Relaxed structures from a DFT study of an O vacancy near the interface of amorphous ZrO2 on amorphous SiO2

They can include metastable forms and reference structures, such as a clean host or a free molecule. Learned potentials proposed many of the starting structures, and made any amorphous part.

A periodic cell (O149Si35Zr40), relaxed in r2SCAN:
224
Lattice="11 0 0 0 11 0 0 0 24.5741" pbc="T T T"
O 7.065 3.673 0.088
Zr 8.051 7.361 0.128
Si 8.059 2.377 0.191
Zr 3.28 10.753 0.264
O 0.783 8.687 0.504
O 1.226 3.302 0.569
O 7.113 1.229 0.902
Zr 4.339 7.575 0.95
O 9.337 2.815 1.118
Zr 10.622 4.683 1.197
O 6.256 8.005 1.246
O 1.593 0.297 1.329
Zr 10.802 10.323 1.305
O 9.058 8.732 1.407
O 8.721 5.848 1.499
Zr 7.292 10.1 1.499
O 3.972 0.888 1.892
O 3.396 9.263 1.957
O 9.097 0.151 2.066
Zr 2.253 2.179 2.111
O 0.623 5.963 2.345
O 4.201 3.373 2.48
O 3.459 6.675 2.542
Zr 5.685 1.977 2.596
O 0.241 9.141 3.006
O 5.863 10.807 2.951
O 0.274 1.634 3.052
O 7.387 2.998 3.057
Zr 9.293 1.925 3.175
Zr 7.864 5.008 3.222
O 9.834 4.171 3.274
Zr 1.716 7.697 3.308
O 7.552 9.127 3.32
O 1.729 3.66 3.447
Zr 9.366 8.289 3.456
Zr 3.781 10.523 3.563
O 5.932 5.455 3.687
Zr 3.917 4.989 3.758
O 2.676 1.135 4.064
O 8.196 0.616 4.425
Zr 0.371 5.08 4.414
O 8.345 6.656 4.352
O 10.948 7.18 4.53
O 2.792 8.838 4.588
O 2.204 6.034 4.695
Zr 6.725 10.108 4.901
Zr 1.139 2.047 5.066
O 9.985 2.372 5.266
O 3.888 3.76 5.436
O 9.224 9.109 5.367
O 4.71 10.365 5.36
O 7.619 4.427 5.514
O 6.095 8.185 5.475
O 0.278 0.196 5.664
O 4.469 6.237 5.69
Zr 6.515 6.199 5.772
O 1.253 3.915 5.898
O 10.161 5.357 6.126
Zr 9.209 0.393 6.167
Zr 4.443 1.92 6.205
Zr 4.137 8.398 6.267
Zr 9.833 7.372 6.357
O 2.405 1.569 6.72
Zr 9.059 3.661 6.661
Zr 2.786 5.143 6.726
O 7.308 10.656 6.775
O 8.024 6.813 7.146
O 0.495 8.128 7.227
Zr 0.924 10.179 7.231
O 8.367 1.865 7.266
O 5.804 2.788 7.54
O 2.83 9.685 7.459
O 3.207 7.021 7.599
O 4.863 0.501 7.674
O 9.888 10.35 7.829
O 5.125 8.738 8.018
O 0.055 3.039 8.143
O 3.333 3.745 8.136
O 1.225 5.565 8.089
O 5.83 5.726 8.16
Zr 6.748 0.984 8.334
O 8.81 4.232 8.611
Zr 1.869 2.256 8.664
O 1.002 0.404 8.818
Zr 1.662 7.442 8.909
Zr 7.789 6.039 9.068
Zr 4.011 10.345 9.132
Zr 5.106 3.947 9.282
O 9.8 6.531 9.338
Zr 10.85 4.647 9.356
Zr 4.892 7.347 9.455
O 8.449 1.098 9.75
O 3.397 1.312 9.68
O 3.186 8.497 9.804
O 0.426 8.928 9.786
O 6.066 10.451 9.761
Zr 10.145 10.767 9.838
O 6.929 7.595 9.94
O 6.018 2.211 10.09
O 3.768 5.786 10.056
O 6.862 4.625 10.297
O 1.396 3.541 10.447
O 1.063 6.248 10.61
Zr 8.007 2.914 10.671
O 9.062 9.26 10.793
O 9.844 3.771 11.035
Zr 10.413 7.642 11.065
O 10.876 0.945 11.212
O 4.036 3.642 11.151
Zr 7.053 9.357 11.151
O 5.106 8.311 11.459
O 3.861 10.574 11.461
Zr 4.19 1.675 11.592
Zr 2.617 5.061 11.597
Zr 0.221 2.64 12.08
O 8.939 6.616 12.06
O 7.39 10.873 12.345
Si 4.177 9.285 12.381
O 2.37 1.91 12.535
O 7.959 2.407 12.562
O 0.386 7.808 12.756
O 5.516 1.6 13.04
Si 7.075 1.196 13.202
O 1.018 4.35 13.188
O 3.494 5.906 13.184
O 7.257 8.197 13.17
O 2.933 8.67 13.211
Si 8.383 7.037 13.494
O 5.218 9.742 13.579
O 0.299 1.864 13.948
Si 1.84 1.427 14.021
O 2.017 10.858 14.178
O 7.697 5.849 14.345
Si 0.066 7.593 14.314
Si 6.165 8.672 14.328
O 9.646 4.165 14.462
O 9.458 7.781 14.464
Si 0.243 4.576 14.632
Si 4.322 6.046 14.556
O 5.356 7.316 14.611
Si 2.315 9.345 14.563
O 7.47 0.931 14.749
O 5.066 4.615 14.786
O 0.435 6.15 14.904
O 2.771 2.179 15.088
O 0.957 8.673 15.108
Si 8.395 4.76 15.329
O 7.042 9.396 15.481
O 3.393 9.291 15.768
O 7.219 3.796 15.93
O 3.471 6.292 15.937
Si 7.655 10.864 15.928
O 0.691 3.868 16.013
Si 5.602 3.91 16.15
O 4.936 2.458 16.455
O 9.195 10.905 16.455
Si 3.386 2.007 16.57
O 9.105 5.468 16.596
O 3.094 0.515 17.088
O 0.301 1.429 17.058
O 6.803 0.3 17.225
Si 3.357 9.944 17.244
Si 0.89 2.945 17.314
O 5.082 4.831 17.401
Si 4.215 6.216 17.384
O 2.493 2.924 17.569
O 5.331 7.366 17.625
Si 9.999 0.653 17.656
O 4.757 9.848 17.97
Si 8.925 5.723 18.17
O 2.355 9.093 18.183
O 9.143 1.802 18.449
O 7.624 6.572 18.44
Si 6.172 10.401 18.39
O 3.117 6.501 18.542
O 0.155 3.476 18.664
O 10.201 6.54 18.707
O 7.032 9.068 18.731
Si 6.445 7.556 18.785
O 10.362 10.564 18.802
O 8.7 4.335 18.957
Si 2.598 7.885 19.248
Si 9.684 3.107 19.259
O 6.003 0.299 19.701
O 1.214 7.58 19.952
Si 10.671 7.216 20.087
O 5.896 7.165 20.262
Si 9.892 10.194 20.311
O 3.623 8.381 20.419
O 9.873 8.585 20.44
O 8.422 10.757 20.668
Si 7.023 0.517 20.913
O 9.687 2.887 20.877
O 7.222 2.102 21.046
O 10.467 6.15 21.3
Si 4.718 7.566 21.299
O 10.925 10.898 21.35
Si 8.386 2.874 21.848
O 3.963 6.27 21.909
O 7.818 4.337 22.226
O 6.311 10.976 22.249
O 5.395 8.5 22.461
Si 0.428 0.335 22.814
O 0.992 1.872 22.808
O 1.054 7.499 22.778
O 5.203 4.205 22.9
Si 10.674 6.587 22.85
O 2.597 4.108 22.969
Si 3.88 5.135 23.081
O 1.72 10.278 23.146
Si 6.115 9.735 23.234
O 8.619 2.08 23.259
O 9.438 7.48 23.327
Si 6.692 4.613 23.372
Si 1.973 2.808 23.724
Si 1.605 8.666 23.716
O 6.761 6.148 23.788
O 10.784 5.368 23.92
O 10.422 0.03 24.013
O 7.498 9.349 23.989
O 3.186 8.611 24.076
O 3.097 1.797 24.319
O 3.909 5.909 24.495
O 5.252 10.257 24.525

A periodic cell (O149Si35Zr40, charge +1, net moment 1 μB), relaxed in r2SCAN:
224
Lattice="11 0 0 0 11 0 0 0 24.5741" pbc="T T T"
Si 8.088 2.366 0.127
O 7.037 3.628 0.062
Zr 8.025 7.347 0.107
Zr 3.239 10.736 0.233
O 0.753 8.673 0.501
O 1.193 3.289 0.562
O 7.123 1.208 0.804
Zr 4.32 7.574 0.919
O 9.335 2.804 1.089
Zr 10.606 4.679 1.174
O 6.233 8.01 1.237
O 1.562 0.282 1.319
Zr 10.771 10.308 1.292
O 9.038 8.715 1.407
O 8.698 5.829 1.481
Zr 7.282 10.081 1.496
O 3.946 0.875 1.863
O 3.39 9.265 1.941
O 9.065 0.148 2.067
Zr 2.223 2.161 2.095
Zr 5.691 2.006 2.299
O 0.601 5.957 2.35
O 4.176 3.389 2.402
O 3.437 6.688 2.527
O 7.355 2.967 2.999
O 0.213 9.132 3.006
O 5.907 10.933 2.962
O 0.257 1.635 3.058
Zr 9.282 1.921 3.178
Zr 7.846 4.978 3.188
O 9.812 4.154 3.264
Zr 1.698 7.705 3.305
O 7.523 9.108 3.313
O 1.727 3.652 3.441
Zr 9.349 8.267 3.455
Zr 3.781 10.518 3.539
Zr 3.902 4.989 3.686
O 5.915 5.445 3.654
O 2.664 1.113 4.034
O 8.323 6.629 4.327
Zr 0.355 5.07 4.398
O 8.217 0.618 4.455
O 10.933 7.176 4.539
O 2.79 8.845 4.572
O 2.198 6.035 4.688
Zr 6.779 10.082 4.921
Zr 1.153 2.052 5.065
O 10.001 2.39 5.286
O 4.787 10.311 5.265
O 3.917 3.804 5.388
O 9.193 9.089 5.373
O 7.601 4.396 5.496
O 6.156 8.176 5.516
O 0.295 0.199 5.67
Zr 6.527 6.196 5.731
O 4.483 6.273 5.691
O 1.265 3.927 5.886
O 10.169 5.357 6.13
Zr 9.232 0.422 6.19
Zr 4.17 8.424 6.246
Zr 9.838 7.367 6.377
Zr 4.319 2.263 6.672
Zr 9.044 3.686 6.676
Zr 2.771 5.208 6.68
O 2.343 1.613 6.814
O 7.341 10.666 6.809
O 8.026 6.764 7.14
O 0.511 8.138 7.233
Zr 0.951 10.181 7.228
O 8.376 1.883 7.284
O 2.874 9.757 7.398
O 4.909 0.555 7.624
O 3.192 7.063 7.58
O 5.9 2.904 7.775
O 9.918 10.386 7.852
O 3.415 3.679 8.037
O 5.125 8.78 8.013
O 1.272 5.538 8.102
O 0.032 3.047 8.168
O 5.813 5.772 8.258
Zr 6.79 0.983 8.364
O 8.802 4.263 8.628
Zr 1.786 2.238 8.78
O 1.055 0.363 8.863
Zr 1.661 7.437 8.924
Zr 7.794 6.076 9.095
Zr 4.009 10.385 9.109
O 9.829 6.574 9.286
Zr 10.836 4.67 9.369
Zr 5.124 4.046 9.459
Zr 4.894 7.392 9.45
O 3.45 1.369 9.661
O 8.443 1.107 9.776
O 3.169 8.551 9.768
O 0.424 8.931 9.802
O 6.06 10.489 9.753
O 6.934 7.662 9.916
Zr 10.163 10.768 9.857
O 3.757 5.816 10.083
O 6.006 2.245 10.25
O 6.888 4.668 10.366
O 1.399 3.576 10.465
O 1.052 6.251 10.602
Zr 8.01 2.921 10.718
O 9.073 9.295 10.836
O 9.847 3.812 11.054
Zr 10.404 7.647 11.064
O 10.9 1.032 11.15
O 4.013 3.691 11.242
Zr 7.051 9.391 11.162
O 5.09 8.346 11.438
O 3.868 10.613 11.456
Zr 4.232 1.698 11.623
Zr 2.594 5.112 11.668
O 8.869 6.623 11.95
Zr 0.222 2.682 12.119
Si 4.162 9.311 12.373
O 7.359 10.905 12.357
O 2.365 1.936 12.531
O 7.988 2.418 12.604
O 0.4 7.663 12.746
O 5.52 1.634 13.103
O 7.231 8.197 13.132
Si 7.08 1.22 13.244
O 1.015 4.388 13.232
O 3.482 5.939 13.242
O 2.898 8.691 13.165
Si 8.337 7.003 13.409
O 5.199 9.74 13.582
Si 1.85 1.439 14.018
O 0.304 1.877 13.958
O 7.658 5.788 14.219
O 2.02 10.871 14.153
Si 0.042 7.552 14.308
Si 6.167 8.678 14.321
O 9.428 7.715 14.382
O 9.66 4.201 14.536
Si 2.271 9.347 14.527
Si 4.336 6.055 14.608
O 5.375 7.32 14.629
Si 0.257 4.592 14.7
O 7.5 0.937 14.774
O 5.064 4.614 14.811
O 0.448 6.163 14.998
O 0.883 8.713 15.037
O 2.788 2.17 15.089
Si 8.358 4.809 15.315
O 7.07 9.395 15.452
O 3.331 9.242 15.737
O 7.23 3.802 15.923
Si 7.696 10.847 15.931
O 3.523 6.303 16.006
O 0.714 3.851 16.055
Si 5.615 3.883 16.158
O 4.981 2.412 16.421
O 9.247 10.863 16.424
Si 3.432 1.971 16.558
O 8.932 5.68 16.551
O 0.359 1.379 17.045
O 3.165 0.477 17.071
O 6.864 0.263 17.245
Si 3.383 9.9 17.21
Si 0.946 2.891 17.331
O 5.079 4.753 17.436
Si 4.291 6.184 17.44
Si 10.051 0.6 17.632
O 2.55 2.88 17.57
O 5.5 7.242 17.649
O 4.827 9.733 17.839
Si 8.956 5.738 18.157
O 2.393 9.098 18.201
O 9.19 1.741 18.425
Si 6.19 10.339 18.366
O 3.22 6.533 18.603
O 0.226 3.395 18.694
O 10.3 6.474 18.653
O 8.763 4.266 18.77
O 7.752 6.556 18.768
O 7.071 9.036 18.753
O 10.394 10.509 18.781
Si 6.514 7.52 18.877
Si 9.719 3.064 19.206
Si 2.628 7.902 19.278
O 5.955 0.225 19.68
Si 10.696 7.18 20.047
O 1.237 7.565 19.953
O 5.867 7.19 20.325
Si 9.88 10.149 20.279
O 9.874 8.539 20.398
O 3.606 8.428 20.478
O 8.406 10.72 20.618
O 9.651 2.912 20.827
Si 7.003 0.471 20.87
O 7.199 2.058 21.001
O 10.464 6.123 21.269
Si 4.683 7.579 21.344
O 10.884 10.866 21.344
Si 8.35 2.866 21.785
O 3.918 6.274 21.927
O 7.75 4.313 22.187
O 6.308 10.945 22.226
O 5.366 8.475 22.536
Si 0.383 0.321 22.799
O 0.951 1.857 22.8
Si 10.643 6.569 22.816
O 1.016 7.492 22.767
O 5.152 4.189 22.909
O 2.55 4.103 22.965
Si 3.833 5.127 23.082
O 1.679 10.268 23.143
O 8.639 2.091 23.199
Si 6.1 9.738 23.243
O 9.396 7.452 23.295
Si 6.65 4.588 23.353
Si 1.933 2.796 23.71
Si 1.565 8.654 23.704
O 6.733 6.113 23.805
O 10.757 5.361 23.903
O 10.383 0.019 24.009
O 7.484 9.352 24
O 3.148 8.607 24.065
O 3.061 1.789 24.309
O 3.869 5.894 24.503
O 5.23 10.277 24.525

A periodic cell (O149Si35Zr40, charge +2), relaxed in r2SCAN:
224
Lattice="11 0 0 0 11 0 0 0 24.5741" pbc="T T T"
Si 8.172 2.249 0.034
O 6.933 3.404 0.095
Zr 7.933 7.3 0.116
Zr 3.159 10.635 0.241
O 0.688 8.569 0.541
O 7.227 1.023 0.58
O 1.143 3.243 0.599
Zr 4.272 7.487 0.94
O 9.334 2.738 1.052
Zr 10.553 4.641 1.121
O 8.644 5.655 1.306
O 6.169 8.026 1.32
Zr 10.729 10.19 1.346
O 1.475 0.215 1.375
O 8.963 8.572 1.512
Zr 7.307 10.021 1.59
O 3.887 0.812 1.841
Zr 5.707 1.93 1.807
O 3.436 9.242 1.926
O 9.066 0.11 2.148
Zr 2.205 2.092 2.087
O 4.193 3.285 2.31
O 0.477 5.92 2.4
O 3.365 6.615 2.537
O 5.96 0.133 2.757
O 7.231 2.747 2.864
Zr 7.73 4.789 2.946
O 0.151 9.03 3.086
O 0.25 1.684 3.152
O 9.711 4.083 3.214
Zr 9.271 1.862 3.273
O 1.825 3.645 3.437
Zr 1.678 7.641 3.385
O 5.816 5.333 3.472
O 7.57 9.203 3.498
Zr 3.896 10.487 3.527
Zr 3.798 4.838 3.638
Zr 9.31 8.141 3.598
O 8.158 6.478 4.035
O 2.732 1.051 4.086
Zr 0.276 4.995 4.384
O 2.886 8.815 4.527
O 8.355 0.543 4.667
O 2.143 5.987 4.67
O 10.915 7.107 4.692
Zr 1.219 2.075 5.092
O 5.071 10.174 5.128
O 7.431 4.232 5.247
Zr 7.075 9.897 5.334
O 9.95 2.581 5.388
O 3.932 3.702 5.438
Zr 6.502 6.083 5.448
O 0.24 0.307 5.625
O 4.472 6.229 5.601
O 9.033 8.701 5.639
O 6.29 8.047 5.765
O 1.287 3.931 5.882
O 10.165 5.269 6.111
Zr 4.251 8.394 6.211
Zr 9.31 0.785 6.415
Zr 8.751 3.971 6.685
Zr 2.724 5.278 6.665
Zr 9.983 7.224 6.674
O 2.218 1.573 6.962
Zr 4.158 2.421 6.995
O 8.011 6.184 7.049
O 3.029 9.832 7.125
O 7.609 10.746 7.114
Zr 1.168 10.425 7.152
O 0.565 8.425 7.275
O 8.271 2.158 7.416
O 5.007 0.651 7.5
O 3.251 7.106 7.598
O 1.091 5.804 7.871
O 5.841 3.064 7.957
O 5.13 8.926 7.998
O 10.255 10.836 8.011
O 3.312 3.92 8.139
O 0.209 3.089 8.3
Zr 6.758 1.142 8.511
O 5.754 5.867 8.477
O 8.87 4.321 8.798
Zr 1.657 7.591 8.881
O 1.718 0.078 9.017
O 9.808 6.799 9.023
Zr 3.917 10.53 8.981
Zr 1.702 2.129 9.188
Zr 7.744 6.115 9.176
Zr 10.899 4.749 9.323
Zr 4.901 7.549 9.432
O 3.704 1.698 9.551
Zr 5.079 4.19 9.603
O 3.152 8.716 9.689
O 6.974 7.85 9.794
O 6.013 10.646 9.771
O 8.524 1.159 9.881
O 0.413 9.004 9.94
Zr 10.276 10.821 9.973
O 3.729 6.002 10.208
O 6.109 2.354 10.388
O 1.001 6.327 10.424
O 6.901 4.754 10.473
O 1.466 3.768 10.586
O 0.285 1.381 10.717
Zr 8.108 3.041 10.74
O 9.115 9.393 10.921
Zr 10.378 7.652 11.018
O 9.926 3.967 11.118
Zr 7.054 9.52 11.111
O 4.045 3.841 11.396
O 5.093 8.506 11.368
O 3.881 10.79 11.456
Zr 4.373 1.824 11.684
Zr 2.608 5.303 11.727
O 8.713 6.625 11.672
Zr 0.276 2.857 12.176
Si 4.157 9.445 12.323
O 7.353 10.95 12.403
O 2.425 2.029 12.523
O 8.181 2.424 12.612
O 0.482 7.281 12.637
O 7.148 8.172 13.012
O 2.86 8.761 13.007
O 5.649 1.779 13.162
Si 8.246 6.954 13.184
Si 7.199 1.295 13.28
O 3.462 6.064 13.342
O 1 4.416 13.374
O 5.163 9.761 13.594
O 0.305 1.796 13.857
Si 1.886 1.465 13.973
O 7.661 5.714 14.021
O 9.413 7.676 14.055
O 2.126 10.91 14.092
Si 0.021 7.481 14.17
Si 6.184 8.701 14.275
Si 2.223 9.358 14.395
O 9.666 4.237 14.687
Si 4.349 6.115 14.69
O 5.426 7.354 14.707
O 0.756 8.792 14.728
O 7.62 0.991 14.803
Si 0.25 4.647 14.843
O 5.039 4.649 14.832
O 2.744 2.203 15.102
O 0.385 6.234 15.114
Si 8.297 4.893 15.287
O 7.181 9.417 15.325
O 3.18 9.127 15.663
O 7.209 3.853 15.9
Si 7.82 10.828 15.893
Si 5.595 3.867 16.149
O 3.545 6.324 16.093
O 0.758 3.89 16.162
O 5 2.368 16.354
O 9.377 10.816 16.371
Si 3.454 1.92 16.532
O 8.7 5.944 16.463
O 3.2 0.4 16.976
O 0.428 1.369 17.03
Si 3.431 9.819 17.102
O 7.036 0.169 17.254
Si 1.015 2.862 17.388
O 5.042 4.669 17.465
Si 4.273 6.106 17.533
O 4.961 9.673 17.509
Si 10.123 0.576 17.604
O 2.618 2.808 17.603
O 5.482 7.14 17.809
Si 8.926 5.807 18.06
O 2.551 9.048 18.212
Si 6.226 10.246 18.28
O 9.231 1.712 18.367
O 8.883 4.246 18.416
O 10.276 6.54 18.56
O 3.18 6.436 18.684
O 0.294 3.318 18.767
O 7.04 8.945 18.808
O 10.466 10.505 18.776
O 7.755 6.444 18.925
Si 6.518 7.426 19.006
Si 9.722 3.074 19.099
Si 2.643 7.853 19.306
O 5.899 0.157 19.571
O 1.197 7.618 19.916
Si 10.659 7.2 19.987
Si 9.861 10.15 20.241
O 9.816 8.54 20.364
O 5.891 7.125 20.467
O 3.606 8.344 20.537
O 8.389 10.766 20.474
O 9.475 3.047 20.705
Si 6.946 0.414 20.77
O 7.083 2.004 21.001
O 10.414 6.119 21.192
Si 4.658 7.495 21.431
O 10.8 10.827 21.388
Si 8.234 2.877 21.711
O 3.881 6.179 21.973
O 6.318 10.772 22.103
O 7.584 4.269 22.238
O 5.313 8.364 22.664
Si 10.562 6.503 22.761
O 0.906 7.467 22.752
Si 0.284 0.249 22.854
O 0.86 1.78 22.866
O 2.444 4.03 22.965
O 5.025 4.068 23.037
O 8.699 2.119 23.091
Si 3.722 5.047 23.131
Si 6.055 9.698 23.241
O 1.586 10.195 23.197
O 9.272 7.317 23.276
Si 6.523 4.479 23.446
Si 1.852 2.733 23.739
Si 1.485 8.572 23.73
O 10.742 5.29 23.837
O 6.583 5.975 24.002
O 3.067 8.518 24.099
O 7.409 9.308 24.061
O 10.289 10.931 24.071
O 2.99 1.748 24.363
O 5.117 10.368 24.397
O 3.723 5.818 24.546

A periodic cell (O149Si35Zr40, charge +2), relaxed in r2SCAN:
224
Lattice="11 0 0 0 11 0 0 0 24.5741" pbc="T T T"
Si 8.204 2.318 0.062
O 6.967 3.461 0.099
Zr 8.027 7.329 0.138
Zr 3.231 10.691 0.246
O 0.771 8.628 0.51
O 7.261 1.093 0.63
O 1.167 3.286 0.561
Zr 4.341 7.564 0.975
O 9.359 2.807 1.09
Zr 10.635 4.72 1.179
O 8.713 5.691 1.336
O 6.255 8.067 1.317
Zr 10.81 10.242 1.297
O 1.555 0.279 1.351
O 9.056 8.643 1.5
Zr 7.371 10.039 1.542
O 3.96 0.89 1.854
Zr 5.76 1.991 1.854
O 3.503 9.328 1.935
O 9.147 0.155 2.099
Zr 2.251 2.201 2.063
O 4.276 3.357 2.295
O 0.543 6.033 2.429
O 3.406 6.715 2.572
O 6.011 0.086 2.831
O 7.254 2.832 2.905
Zr 7.782 4.884 3.008
O 0.293 1.757 3.099
O 0.278 9.12 3.075
Zr 9.322 1.922 3.189
O 1.863 3.789 3.346
O 9.777 4.155 3.274
O 5.875 5.479 3.417
Zr 1.754 7.712 3.434
O 7.645 9.28 3.451
Zr 3.85 10.64 3.542
Zr 3.866 4.904 3.634
Zr 9.423 8.306 3.629
O 2.641 1.15 3.98
O 8.252 6.642 4.011
Zr 0.337 5.107 4.418
O 8.312 0.649 4.534
O 2.973 8.978 4.566
O 10.977 7.174 4.706
O 2.241 6.059 4.752
Zr 6.773 10.32 4.949
O 4.995 0.41 5.13
Zr 1.144 2.047 5.087
O 9.992 2.431 5.317
O 3.953 3.7 5.32
O 7.474 4.451 5.265
O 5.901 8.444 5.277
Zr 6.587 6.409 5.368
O 9.268 8.939 5.608
O 0.316 0.211 5.671
O 4.617 6.179 5.716
O 1.283 3.925 5.846
O 10.082 5.314 6.122
Zr 9.304 0.46 6.31
Zr 4.112 8.275 6.354
Zr 4.38 2.015 6.45
Zr 8.823 3.719 6.527
Zr 2.83 5.109 6.7
Zr 9.916 7.296 6.678
O 2.396 1.558 6.767
O 7.409 10.634 6.844
O 7.833 6.67 7.009
O 3.04 9.797 7.211
Zr 1.117 10.187 7.199
O 8.374 1.897 7.323
O 0.649 8.183 7.325
O 5.905 2.784 7.639
O 3.206 6.954 7.628
O 4.907 0.507 7.736
O 10.131 10.511 7.941
O 3.41 3.623 8.034
O 1.236 5.513 8.032
O 5.178 8.652 7.985
O 0.114 2.89 8.201
Zr 6.802 0.916 8.438
O 8.818 4.289 8.473
O 5.606 5.687 8.559
Zr 1.882 2.224 8.824
O 1.531 0.181 8.921
Zr 7.665 6.011 9.038
O 9.733 6.668 8.979
Zr 1.694 7.322 9.083
Zr 10.8 4.601 9.229
Zr 3.895 10.498 9.164
Zr 5.168 3.812 9.368
Zr 4.833 7.423 9.518
O 3.12 8.688 9.666
O 8.496 0.974 9.799
O 3.604 1.541 9.767
O 6.01 10.427 9.774
O 6.904 7.606 9.946
O 0.426 8.835 9.922
Zr 10.282 10.662 9.94
O 6.111 2.137 10.201
O 3.289 6.19 10.211
O 6.981 4.501 10.288
O 1.432 3.566 10.462
O 0.762 6.095 10.558
Zr 8.08 2.802 10.726
O 9.054 9.268 10.842
O 9.859 3.777 10.95
O 0.069 1.057 11.038
Zr 10.281 7.533 11.026
O 4.083 3.817 11.178
Zr 7.028 9.375 11.162
O 5.02 8.403 11.453
O 3.851 10.711 11.527
Zr 4.226 1.794 11.737
Zr 2.521 5.121 11.705
O 8.733 6.54 11.889
Zr 0.223 2.706 12.088
Si 4.127 9.375 12.413
O 7.321 10.873 12.38
O 2.384 2.059 12.596
O 8.141 2.331 12.618
O 0.348 7.56 12.671
O 5.618 1.736 13.112
O 7.145 8.163 13.107
O 0.912 4.413 13.224
O 2.846 8.723 13.151
Si 7.145 1.204 13.267
O 3.409 5.909 13.311
Si 8.238 6.95 13.358
O 5.155 9.756 13.642
O 0.268 1.881 13.921
Si 1.818 1.479 14.049
O 2.013 10.91 14.113
O 7.572 5.751 14.191
Si 10.979 7.542 14.237
O 9.362 7.674 14.278
Si 6.129 8.666 14.336
Si 2.193 9.378 14.503
O 9.608 4.236 14.613
Si 0.203 4.626 14.717
Si 4.285 6.048 14.663
O 5.32 7.322 14.656
O 7.539 0.912 14.794
O 5.018 4.608 14.864
O 0.764 8.769 14.917
O 0.408 6.199 15.005
O 2.755 2.17 15.139
Si 8.286 4.849 15.345
O 7.084 9.365 15.438
O 3.2 9.24 15.752
Si 7.721 10.806 15.94
O 7.197 3.812 15.963
O 0.724 3.873 16.04
O 3.505 6.305 16.078
Si 5.582 3.872 16.202
O 4.965 2.389 16.45
O 9.27 10.82 16.437
O 8.794 5.82 16.54
Si 3.415 1.963 16.603
O 0.352 1.401 17.013
O 3.142 0.471 17.116
O 6.886 0.229 17.246
Si 3.353 9.889 17.222
Si 0.939 2.912 17.319
O 5.046 4.721 17.493
Si 4.29 6.167 17.5
Si 10.069 0.598 17.624
O 2.535 2.889 17.599
O 5.528 7.195 17.695
O 4.834 9.71 17.768
Si 8.918 5.777 18.144
O 2.407 9.098 18.26
O 9.19 1.728 18.413
Si 6.175 10.321 18.355
O 8.732 4.257 18.629
O 10.293 6.464 18.636
O 0.204 3.418 18.67
O 3.243 6.536 18.677
O 7.044 9.027 18.794
O 10.458 10.529 18.781
O 7.773 6.561 18.903
Si 6.511 7.505 18.938
Si 9.688 3.089 19.141
Si 2.627 7.9 19.333
O 5.946 0.234 19.659
Si 10.677 7.177 20.032
O 1.222 7.549 19.968
Si 9.902 10.155 20.258
O 5.842 7.19 20.378
O 9.862 8.545 20.372
O 3.579 8.43 20.558
O 8.436 10.767 20.552
Si 7.017 0.476 20.831
O 9.599 3.02 20.767
O 7.182 2.067 21.02
O 10.434 6.128 21.264
Si 4.672 7.581 21.404
O 10.887 10.836 21.366
Si 8.334 2.916 21.751
O 3.92 6.271 21.994
O 6.377 10.902 22.191
O 7.688 4.315 22.261
O 5.38 8.457 22.6
Si 0.387 0.292 22.816
O 0.967 1.822 22.817
Si 10.644 6.56 22.808
O 1.006 7.497 22.75
O 2.516 4.106 22.98
O 5.097 4.157 23.009
O 8.761 2.154 23.14
Si 3.793 5.129 23.143
O 1.689 10.242 23.173
O 9.378 7.408 23.318
Si 6.123 9.748 23.251
Si 6.595 4.542 23.439
Si 1.92 2.791 23.718
Si 1.583 8.62 23.711
O 10.821 5.368 23.903
O 6.677 6.039 23.98
O 7.488 9.334 24.04
O 10.389 10.992 24.035
O 3.16 8.575 24.102
O 3.062 1.82 24.369
O 5.214 10.374 24.462
O 3.817 5.886 24.571
